DFT results

Sr4SnTe5 (I4/mmm), +1.5% uniaxial strain along [001], other dimensions held; r²SCAN; energy difference ΔE with respect to the unstrained lattice 2.083 meV atom⁻¹; uniaxial tensile stress (negative in compression) 1.172 GPa
Sr<sub>2</sub>NiCu (R3m, #160); SCAN+rVV10; electronic DOS in a window of about ±0.2 eV centered on the Fermi energy 0.732 states/eV per atom